| crystal | functional | remark | ΔEr (each adsorbed species calculated separately) [eV] |
|---|---|---|---|
| CH2C(C)O* → CHC(C)O* + H* on Rh(211) | optB88-vdW//rev-vdW-DF2 | not checked against measurements | 0.13 |